ordered Sn₀.₂Ge₀.₈S₀.₂Se₀.₈ [R3m], -1% [0001] uniaxial strain
functional: DFT-r2SCAN
remark: without LO-TO splitting
highest-frequency Γ mode without LO–TO splitting: 255 cm^-1

La₃Tl₃S₃TeSe₂ [Cm], +1.8% [100]/[010] shear strain
functional: DFT-PBEsol
energy relative to the unstrained structure: 0.706 meV atom⁻¹
shear stress: 0.414 GPa

ordered RuGe₀.₂₅Si₀.₇₅ [R3]
functional: DFT-PBEsol
Hill-averaged shear modulus G_H: 105.2 GPa
isotropic Young's modulus in the Voigt–Reuss–Hill (VRH) scheme: 272.3 GPa
C11: 380.2 GPa
C12: 153.2 GPa
C13: 130.2 GPa

Ga7N3Sb4 [R3]
functional: DFT-r2SCAN
computed band gap E_g: 0.20 eV